| compound | symmetry | case | method | remark | out-of-plane strain normal to (101̄0) [%] |
|---|---|---|---|---|---|
| ScInN2 | R-3m | +1.2% biaxial strain in the (10-10) plane | PBEsol | - | -0.695 |
| AlBNAs | R3m | +2.4% biaxial strain in the (10-10) plane | r2SCAN | - | -0.813 |
| delafossite ScCuO₂ | R3̄m | (101̄0) biaxial strain, ε = +2% | PBEsol | - | -1.607 |
| layered lithium cobalt oxide | R3̄m | (101̄0) biaxial strain, ε = -2% | PBEsol | doubtful | 1.081 |